Simulation summary

ScMnIn5 (P4/mmm) by DFT-r2SCAN => plasma frequency ωp 3.89 eV, root-mean-square Fermi velocity 5.61 ×10⁵ m/s, ρ0λ product 19.3 ×10⁻¹⁶ Ω m²
Cs2KAsCl6 (Fm-3m) by r²SCAN+rVV10 => average Bader charge of Cs 0.89 e, average Bader charge of K 0.83 e, average Bader charge of As 1.39 e, average Bader charge of Cl -0.67 e